Simulation summary

Task: estimate the G0W0@r2SCAN + r2SCAN+rVV10 relaxation energies result for tantalum in an interstitial position in stibnite antimony(III) sulfide in Pnma (remark: a lower state may be missing; spin-orbit coupling matters here, and is left out; less sure for a partly filled d or f shell; an unsure finite-size correction; not converged with the cell's size; not checked against measurements).
Answer: (5+/3+) level relative to the valence band maximum 1.03 eV